Simulation summary

compound	space group	theory	remark	energy of formation [eV/atom]
trigonal BrMn<sub>2</sub>Sb	P3m1	PET-OMat-S (machine-learned potential)	doubtful: it includes the strain energy of another functional's geometry	0.1
triclinic As<sub>2</sub>F<sub>12</sub>KTl	P-1	PBEsol	-	-2.3
Ta2VMoC2	P3m1	PBEsol	-	-0.5
Ca2TiRuO6	P4/mmm	rVV10	-	-2.6